Within HSE03, YSc3Zn8 in P3m1, No. 156 is found to have a density of states within about 0.4 eV of the Fermi level of 0.614 states/eV per atom.

Pb2CdSn2S5 in R-3m, No. 166 was studied in r2SCAN (remark: doubtful), where its electron effective mass equals 0.30 m_e.

Arsenic incorporated on the sulfur sublattice (site 3 of 3) in ordered Mg0.5Cd0.5S0.5Se0.5 in P3m1, No. 156 (1 of 9 replaced) was studied in LDA, where its net spin moment of the cell equals 1 μB and its largest spin moment on one atom equals 0.243 μB.

Within PBEsol, LiSrBi (100) in P4/nmm, No. 129 (t_film = 7.2 Å) is found to have an electron affinity of 2.6 eV.

Hafnium incorporated on the titanium sublattice in TiV in P4/nmm, No. 129 (1 of 16 replaced) was studied in LDA, where its density of states within about 0.4 eV of the Fermi level equals 1.583 states/eV per atom.

Within HSE06, a neutral boron vacancy in SrIr2B2 in Fddd, No. 70 (simulation box of 30 atoms) is found to have a density of states within about 0.4 eV of the Fermi level of 0.179 states/eV per atom.

Cd substituting for Al in GaAlS2Se in Cm (1 in 6) was studied in r2SCAN+rVV10, where its net spin moment of the cell equals 1 μB and its largest spin moment on one atom equals 0.426 μB.

Within r2SCAN, ordered Sc0.5Ga0.5N (010) in Cm, No. 8 (t_film = 6.7 Å) is found to have an ionization potential of 4.4 eV.